Calculated properties

[DFT (r2SCAN)] ZrGaSi2 (zirconium gallium silicide) (space group Imma): density = 5.14 g/cm³, energy above competing phases = 59 meV/atom, cohesive energy = 4.91 eV/atom, states at Fermi level = 0.24 per eV per atom
[r2SCAN+rVV10] Hf4S5 (space group Cm): density = 8.80 g/cm³, energy above competing phases = 2 meV/atom, cohesive energy = 6.45 eV/atom, states at Fermi level = 0.20 per eV per atom